Computed values

Calculations on the reaction Ru(acac)2(CO)2* → Ru(acac)(CO)2* + acac* on Ru(10-15) precovered with 10.6 B per nm² (1.69 nm² cell, acac: acetylacetonate) with harmonic transition-state theory on r2SCAN+rVV10//rev-vdW-DF2 (remark: the same calculation in rev-vdW-DF2 missed its lab check on clean surfaces' barriers; the surface itself rearranges; the barrier may be too high, as the path starts above the reactants' lowest state; the search may have missed a lower arrangement of the layer; DFT didn't follow the whole path; may be too fast, as any rise to the separated fragments isn't counted) yield a lg(k_fwd/s⁻¹) at 200 °C of 6.2, a lg(k_fwd/s⁻¹) at 300 °C of 7.2 and a lg(k_fwd/s⁻¹) at 400 °C of 8.0.

With harmonic transition-state theory on RPBE//rev-vdW-DF2, we obtain for the reaction Rh(MeCp)(chd)* → Rh(MeCp)* + chd* on Rh(211) (chd: 1,3-cyclohexadiene) (remark: an adsorbate's ring lies on the surface, and has nearly left its metal; DFT didn't follow the whole path) a lg(k_fwd/s⁻¹) at 200 °C of 12.7, a lg(k_fwd/s⁻¹) at 300 °C of 12.7, a lg(k_fwd/s⁻¹) at 400 °C of 12.8 and a common logarithm of the rate constant of the back reaction in s⁻¹ per site, at 300 °C and unit coverages of -10.0.

Calculations on the reaction Mo((CH3)3CN)2(N(CH3)2)2* → Mo((CH3)3CN)2(CH3NCH2)(N(CH3)2)* + H* on Mo(321) precovered with 3.0 N(CH3)2 per nm² (surface cell area 1.67 nm²) with harmonic transition-state theory on optB88-vdW//rev-vdW-DF2 (remark: the same calculation in rev-vdW-DF2 missed its lab check on clean surfaces' barriers; the program warned about an electronic state; an adsorbed state may be short-lived; may be too fast, as any rise to the separated fragments isn't counted; further bonds break past the saddle) yield a lg(k_fwd/s⁻¹) at 200 °C of -6.9, a lg(k_fwd/s⁻¹) at 300 °C of -4.7 and a lg(k_fwd/s⁻¹) at 400 °C of -3.1.

With harmonic transition-state theory on r2SCAN+rVV10//rev-vdW-DF2, we obtain for the reaction Ir(C2H4)2(Cp)* → Ir(cyclo[CCHCHCHCH])(C2H4)2* + H* on Ir(211) precovered with 1.6 (Cp) per nm² (surface cell area 1.82 nm²) (remark: the same calculation in rev-vdW-DF2 missed its lab check on clean surfaces' barriers; an adsorbate's ring lies on the surface, and has nearly left its metal; may be too fast, as any rise to the separated fragments isn't counted) a lg(k_fwd/s⁻¹) at 200 °C of 11.2, a lg(k_fwd/s⁻¹) at 300 °C of 11.6 and a lg(k_fwd/s⁻¹) at 400 °C of 11.8.

Calculations on the surface step AlH(N(CH3)2)2* → AlH(N(CH3)2)* + N(CH3)2* on the Al/Ru-terminated RuAl(110) surface with harmonic transition-state theory on rev-vdW-DF2 (remark: this method missed its lab check on barriers) yield a lg(k_fwd/s⁻¹) at 200 °C of 7.2, a lg(k_fwd/s⁻¹) at 300 °C of 8.5, a lg(k_fwd/s⁻¹) at 400 °C of 9.3, a common logarithm of the rate constant of the back reaction in s⁻¹ per site, at 300 °C and unit coverages of 10.0 and a log10 of the reaction probability per incident gas molecule at 300 °C of 0.0.